Calculated properties

Formula; Case; Theory; Remark; Energy of the initial state relative to the neutral site alone and H2 in the gas [eV]; Energy of the transition state relative to the neutral site alone and H2 in the gas [eV]; Energy of the final state relative to the neutral site alone and H2 in the gas [eV]
interface-adjacent O vacancy in the Al2O3/In0.5Ga0.5As(001) heterostructure with a cation-terminated In0.5Ga0.5As surface; 5.8 Å into the amorphous Al2O3 from interface 1, the upper cation-terminated (001) face of In0.5Ga0.5As against Al2O3, total charge 0, reaction: the O vacancy + H2 → 2 H on its cations; HISS; "one path at one site in one model; not checked against measurements"; 0.94; 1.09; -1.12
a regular Al-O bond near the interface of Al2O3 on As-terminated GaAs(001); 2.7 Å into the amorphous Al2O3 from interface 1, the upper As-terminated (001) face of GaAs against Al2O3, total charge 0, reaction: Al-O + H2 → Al-H + H-O; r²SCAN+rVV10; "one path at one site in one model; the bonds that change differ from those named; not checked against measurements"; 0.21; 1.28; 0.51